Calculated properties

- MgNbZn₂ in Fm3̄m, no. 225: r²SCAN density ρ 6.364 g/cm3, mean nearest-neighbour distance 2.760 Å, cell length a 6.373 Å, ⟨d_NN⟩ (Nb site, 8-fold coordination) 2.760 Å
- ordered Cd₀.₈Zn₀.₂Se in I4̄m2, no. 119: PBEsol calculated lowest direct bandgap 0.556 eV
- H₆LiNa₂Rh in P3̄m1, no. 164: HSE06 calculated band gap 4.0 eV
- BrI₂Sc in Cm, no. 8: RS-DDH calculated lowest direct bandgap 4.766 eV